First-principles data

monoclinic Sc2MoMn3 (No. 12) was studied in r2SCAN, where its compression modulus equals 76 GPa. Within r2SCAN, Ca2Pd4CuSb3 (P-4m2) is found to have a ρλ along the worst axis of 27.1 ×10⁻¹⁶ Ω m². Within GW (G0W0@r²SCAN), Sr3Ta6Si4O26 (P-62m) is found to have a calculated direct band gap of 5.34 eV, a Z factor at the valence band edge of 0.76, a spectral weight of the quasiparticle peak at the CBM of 0.81, a calculated E_gap with SO coupling of 5.31 eV and a calculated direct band gap with SOC of 5.31 eV. orthorhombic Bi2FeSbO8 (No. 65) was studied in HSE06, where its largest unsigned sphere-projected magnetic moment among iron sites equals 3.96 μ_B and its largest unsigned sphere-projected magnetic moment among oxygen sites equals 0.12 μ_B.